Calculated properties

compound  symmetry  case  functional  result
ordered Zr4CuAs0.5P0.5  P422  1/1 superlattice  optB86b-vdW  calculated band gap 0.00 eV
Nd2InAl  P4/mmm  -  TASK  net magnetic moment 1.91 μB per atom
MnSeS  P3m1  1/1 superlattice  LDA (VWN)  density of states within about 0.4 eV of the Fermi level 0.578 states/eV per atom; spin polarisation near the Fermi level -31.54 %; largest spin moment on one atom 2.778 μB
Gd2Ir3Rh3C2  R-3m  2 + 2 superlattice  PET-OMat-S (machine-learned potential)  volume 14.8 Å³ per atom
RhCoMoTa  Pmmm  -  HSE12  density of states within about 0.4 eV of the Fermi level 0.528 states/eV per atom; highest zone-centre vibration of the computed cell 260.7 cm⁻¹
Ba2CaIn2Sb4  C2/m  -  MACE-MPA-0 (machine-learned potential)  formation energy -0.72 eV per atom
MgAsP  C222  2/2 superlattice  r²SCAN  elastic Debye temperature 314.0 K
U2CuNiP4  P-4m2  1 + 1 superlattice  GGA-PBEsol  density 9.627 g/cm³; mean distance to the nearest neighbour 2.525 Å; lattice constant a 3.699 Å; lattice constant c 9.105 Å; mean distance from Ni to its 4 nearest neighbours 2.343 Å; mean distance from Cu to its 4 nearest neighbours 2.343 Å